Simulation summary

crystal & case & method & remark & q(E_F = E_VBM), a-InGaZn4O7 [e] & q at E_F = E_CBM of amorphous InGaZn4O7 [e] \\
\hline
O-site N near the a-HfO2/a-InGaZn4O7 interface & at a depth of 0.5 Å in amorphous InGaZn4O7 from interface 1 & HISS & one site in one model; shallow levels aren't counted; its depth differs with its charge & 2 & -1 \\
an O vacancy with added N near the interface of amorphous Al2O3 on amorphous InGaZn4O7 & 5.2 Å into the amorphous Al2O3 from interface 1 & HISS & one site in one model; shallow levels aren't counted & 1 & -1 \\